Computed values

[RPBE at r2SCAN's lattice] o-HfO2 (space group Pca2_1), complex formed by C at the O position and Zr at the Hf position (CO–ZrHf), net charge -2, oxygen site of coordination number 4, defect symmetry C1: mean distance from C to 3 Hf neighbours (for the defect's C) = 2.109 Å